{"formula": "Al3CuSc3Sn2", "sg": "P-62m, #189", "xc": "r2SCAN", "imaginary part of the interband dielectric function at 3 eV": 18, "imaginary part of the interband dielectric function at 5 eV": 9.5}